| Crystal | Space group | Method | Result |
|---|---|---|---|
| orthorhombic yttrium gallium telluride (Y2GaTe) | No. 63 | PET-OMat-S (machine-learned potential) | G_Hill 37.50 GPa; Young's modulus (Voigt–Reuss–Hill average) 93.69 GPa; Poisson's ratio (Voigt–Reuss–Hill average) 0.249; speed of sound (longitudinal, polycrystalline) 4.379 km s⁻¹; shear sound speed (polycrystalline) 2.531 km s⁻¹; Debye temperature ΘD from the average sound velocity 280.2 K |
| monoclinic intermetallic Mn2Pd3AgAu5 | No. 8 | PET-OMat-S (machine-learned potential) | G_Hill 40.12 GPa; Young's modulus (Voigt–Reuss–Hill average) 109.0 GPa; highest Γ-point phonon frequency of the simulation cell 171.2 cm⁻¹; E_mix (ref. Mn2Pd3Au6 and Mn2Pd3Ag6, both C2/m) -12.09 meV/atom; Poisson's ratio (Voigt–Reuss–Hill average) 0.358; speed of sound (longitudinal, polycrystalline) 3.615 km s⁻¹ |
| tetragonal intermetallic MnFe2Ni | No. 139 | PET-OMat-S (machine-learned potential) | G_Hill 84.02 GPa; Young's modulus (Voigt–Reuss–Hill average) 214.3 GPa; elastic tensor component C11 222.2 GPa; elastic tensor component C12 138.9 GPa; elastic tensor component C13 124.8 GPa; elastic tensor component C33 212.3 GPa |
| monoclinic Ag5NaAs2S8 | No. 6 | PET-OMAD-S (machine-learned potential) | G_Hill 12.11 GPa; Young's modulus (Voigt–Reuss–Hill average) 33.46 GPa; highest Γ-point phonon frequency of the simulation cell 391.3 cm⁻¹; E_mix (ref. Ag3AsS4 and Na3AsS4, both Pmn21) -4.173 meV/atom; Poisson's ratio (Voigt–Reuss–Hill average) 0.382; speed of sound (longitudinal, polycrystalline) 3.757 km s⁻¹ |
| triclinic intermetallic Ta4IrRhNi16 | No. 2 | MACE-MPA-0 (machine-learned potential) | G_Hill 88.59 GPa; Young's modulus (Voigt–Reuss–Hill average) 234.2 GPa; highest Γ-point phonon frequency of the simulation cell 235.7 cm⁻¹; E_mix (ref. Ta2RhNi8 and Ta2IrNi8, both C2/m) -0.644 meV/atom; Poisson's ratio (Voigt–Reuss–Hill average) 0.322; speed of sound (longitudinal, polycrystalline) 5.318 km s⁻¹ |
| monoclinic ordered K2.5Rb0.5AuBr2 | No. 5 | MACE-MPA-0 (machine-learned potential) | G_Hill 6.65 GPa; Young's modulus (Voigt–Reuss–Hill average) 17.20 GPa; highest Γ-point phonon frequency of the simulation cell 123.3 cm⁻¹; E_mix (ref. Rb3AuBr2 and K3AuBr2, both Immm) 1.181 meV/atom; Poisson's ratio (Voigt–Reuss–Hill average) 0.293; speed of sound (longitudinal, polycrystalline) 2.524 km s⁻¹ |
| rhombohedral intermetallic Ru2IrCo4 | No. 160 | MACE-MPA-0 (machine-learned potential) | G_Hill 134.6 GPa; Young's modulus (Voigt–Reuss–Hill average) 341.4 GPa; elastic tensor component C11 480.6 GPa; elastic tensor component C12 169.0 GPa; elastic tensor component C13 123.6 GPa; elastic tensor component C33 421.3 GPa |
| hexagonal ordered Ti2Ga0.5Al0.5N | No. 187 | PET-OMAD-S (machine-learned potential) | G_Hill 101.2 GPa; Young's modulus (Voigt–Reuss–Hill average) 246.8 GPa; elastic tensor component C11 272.5 GPa; elastic tensor component C12 79.33 GPa; elastic tensor component C13 86.10 GPa; elastic tensor component C33 271.6 GPa |